Calculated properties

At the HISS level, oxygen-vacancy–sulfur complex near the interface of an amorphous HfO$_{2}$ film on amorphous In$_{2}$O$_{3}$ (z = 0.6 Å into amorphous In$_{2}$O$_{3}$, with z = 0 at interface 1) (remark: one site in one model; a lower structure may be missing; includes a wider rearrangement of the stack; not checked against measurements) shows a detachment energy of sulfur as a free atom, with the charge state staying at +2 of 2.37 eV. According to DFT-r2SCAN, oxygen-vacancy–sulfur complex near the interface of an amorphous Al$_{2}$O$_{3}$ film on amorphous InGaZnO$_{4}$ (z = 1.5 Å into amorphous InGaZnO$_{4}$, with z = 0 at interface 1) (remark: one site in one model; a nearby site is lower; a lower state of another sort isn't counted; a lower structure may be missing; not checked against measurements) has a detachment energy of sulfur as a free atom, with the charge state staying at +2 of 2.95 eV, a S binding energy with E$_{F}$ at the valence band edge of a-InGaZnO$_{4}$ (free-atom reference, positive = bound) of 2.95 eV, a binding energy of S relative to a free S atom (positive if bound), Fermi level at midgap of amorphous InGaZnO$_{4}$ of 2.95 eV and a binding energy with respect to atomic S (positive = exothermic binding) at E$_{F}$ = E$_{C}$ of amorphous InGaZnO$_{4}$ of 4.08 eV. At the DFT-HSE06 level, oxygen-vacancy–sulfur complex near the interface of an amorphous Al$_{2}$O$_{3}$ film on amorphous In$_{3}$GaZn$_{2}$O$_{8}$ (z = 0.4 Å into amorphous In$_{3}$GaZn$_{2}$O$_{8}$, with z = 0 at interface 1) (remark: one site in one model; a lower structure may be missing; not checked against measurements) shows a binding energy with respect to atomic S (positive = exothermic binding) at E$_{F}$ = E$_{C}$ of amorphous In$_{3}$GaZn$_{2}$O$_{8}$ of 2.58 eV. According to DFT-r2SCAN, oxygen-vacancy–sulfur complex near the interface of an amorphous HfO$_{2}$ film on amorphous InGaZnO$_{4}$ (z = 0.8 Å into amorphous InGaZnO$_{4}$, with z = 0 at interface 1) (remark: one site in one model; includes a wider rearrangement of the stack; not checked against measurements) has a detachment energy of sulfur as a free atom, with the charge state staying at +1 of 4.02 eV and a detachment energy of sulfur as a free atom, with the charge state staying at 0 of 4.47 eV. According to HISS, V_O + S near the interface of a-Al$_{2}$O$_{3}$ on bixbyite In$_{2}$O$_{3}$(001) (z = 0.1 Å into amorphous Al$_{2}$O$_{3}$, with z = 0 at interface 1) (remark: one site in one model; includes a wider rearrangement of the stack; not checked against measurements) has a detachment energy of sulfur as a free atom, with the charge state staying at +1 of 1.74 eV, a detachment energy of sulfur as a free atom, with the charge state staying at 0 of 2.83 eV and a S binding energy E$_{b}$ (free-atom reference, positive if bound, E$_{F}$ at the bixbyite In$_{2}$O$_{3}$ CBM) of 2.83 eV. At the DFT-r2SCAN level, oxygen-vacancy–sulfur complex near the interface of an amorphous Al$_{2}$O$_{3}$ film on amorphous InGaZn$_{4}$O$_{7}$ (z = 0.1 Å into amorphous Al$_{2}$O$_{3}$, with z = 0 at interface 1) (remark: one site in one model; not checked against measurements) shows a detachment energy of sulfur as a free atom, with the charge state staying at +1 of 3.56 eV. According to HISS, a Si dangling bond (backed by three N) with added S near the interface of SiO2 on Si3N4 (z = 2.0 Å into amorphous Si$_{3}$N$_{4}$, with z = 0 at interface 1) (remark: one site in one model; the site was built around H, so may be tight; a lower structure may be missing; not checked against measurements) has a detachment energy of sulfur as a free atom, with the charge state staying at 0 of 3.68 eV, a detachment energy of sulfur as a free atom, with the charge state staying at -1 of 5.11 eV, a binding energy of S relative to a free S atom (positive if bound), Fermi level at midgap of amorphous Si$_{3}$N$_{4}$ of 4.33 eV and a binding energy with respect to atomic S (positive = exothermic binding) at E$_{F}$ = E$_{C}$ of amorphous Si$_{3}$N$_{4}$ of 5.11 eV. According to DFT-HSE06, an O vacancy with added S near the interface of amorphous SiO2 on amorphous InGaZnO4 (model 2) (5.7 Å into the amorphous SiO2 from interface 1) (remark: one site in one model; not checked against measurements) has a detachment energy of sulfur as a free atom, with the charge state staying at +1 of 3.79 eV, a detachment energy of sulfur as a free atom, with the charge state staying at 0 of 3.53 eV, a S binding energy with E$_{F}$ at the valence band edge of a-InGaZnO$_{4}$ (free-atom reference, positive = bound) of 0.87 eV, a binding energy of S relative to a free S atom (positive if bound), Fermi level at midgap of amorphous InGaZnO$_{4}$ of 2.86 eV and a binding energy with respect to atomic S (positive = exothermic binding) at E$_{F}$ = E$_{C}$ of amorphous InGaZnO$_{4}$ of 3.53 eV. At the DFT-r2SCAN level, a Si dangling bond (backed by three Si, a model of the Pb1 centre) with added S near the interface of SiO2 on Si(001) (0.7 Å into the Si from interface 2) (remark: one site in one model; the site was built around H, so may be tight; a lower structure may be missing; the passivant also bonds to other atoms; not checked against measurements) shows a detachment energy of sulfur as a free atom, with the charge state staying at +1 of 3.85 eV, a detachment energy of sulfur as a free atom, with the charge state staying at 0 of 3.46 eV and an energy gained on binding a free sulfur atom when the Fermi level lies at the valence band maximum of silicon of 3.47 eV. At the HISS level, oxygen-vacancy–sulfur complex near the interface of an amorphous HfO$_{2}$ film on amorphous InGaZn$_{4}$O$_{7}$ (z = 0.6 Å into amorphous InGaZn$_{4}$O$_{7}$, with z = 0 at interface 1) (remark: one site in one model; a nearby site is lower; a lower state of another sort isn't counted; includes a wider rearrangement of the stack; a lower structure may be missing; not checked against measurements) shows a detachment energy of sulfur as a free atom, with the charge state staying at +2 of 2.75 eV, a S binding energy with E$_{F}$ at the valence band edge of a-InGaZn$_{4}$O$_{7}$ (free-atom reference, positive = bound) of 7.89 eV, a binding energy of S relative to a free S atom (positive if bound), Fermi level at midgap of amorphous InGaZn$_{4}$O$_{7}$ of 4.50 eV and a binding energy with respect to atomic S (positive = exothermic binding) at E$_{F}$ = E$_{C}$ of amorphous InGaZn$_{4}$O$_{7}$ of 4.47 eV. At the DFT-r2SCAN level, oxygen-vacancy–sulfur complex near the interface of an amorphous Al$_{2}$O$_{3}$ film on amorphous InGa$_{3}$Zn$_{2}$O$_{8}$ (z = 0.7 Å into amorphous Al$_{2}$O$_{3}$, with z = 0 at interface 1) (remark: one site in one model; a lower structure may be missing; includes a wider rearrangement of the stack; an unsure charge correction; its depth differs with its charge; not checked against measurements) shows a detachment energy of sulfur as a free atom, with the charge state staying at +2 of 3.06 eV, a S binding energy with E$_{F}$ at the valence band edge of a-InGa$_{3}$Zn$_{2}$O$_{8}$ (free-atom reference, positive = bound) of 3.46 eV, a binding energy of S relative to a free S atom (positive if bound), Fermi level at midgap of amorphous InGa$_{3}$Zn$_{2}$O$_{8}$ of 3.06 eV and a binding energy with respect to atomic S (positive = exothermic binding) at E$_{F}$ = E$_{C}$ of amorphous InGa$_{3}$Zn$_{2}$O$_{8}$ of 3.06 eV. At the HISS level, oxygen-vacancy–sulfur complex near the interface of an amorphous HfO$_{2}$ film on amorphous In$_{3}$GaZn$_{2}$O$_{8}$ (z = 0.1 Å into amorphous HfO$_{2}$, with z = 0 at interface 1) (remark: one site in one model; not checked against measurements) shows a detachment energy of sulfur as a free atom, with the charge state staying at 0 of 4.94 eV. According to DFT-HSE06, a Si dangling bond (backed by three Si, a centre of the Pb family) with added S near the interface of Si$_{4}$O$_{5}$N$_{2}$/Si(001) (distance from interface 1 into the Si: 0.9 Å) (remark: one site in one model; the site was built around H, so may be tight; a lower structure may be missing; the passivant also bonds to other atoms; includes a wider rearrangement of the stack; not checked against measurements) has a detachment energy of sulfur as a free atom, with the charge state staying at +1 of 4.21 eV, an energy gained on binding a free sulfur atom when the Fermi level lies at the valence band maximum of silicon of 4.05 eV and an energy required to remove S as a free atom with E$_{F}$ at the center of the Si bandgap of 3.49 eV.